At the PET-OMat-S (machine-learned potential) level, NiCu [P-6m2] shows a relative energy E_rel vs. the CuPt-type polymorph of 16.15 meV per atom.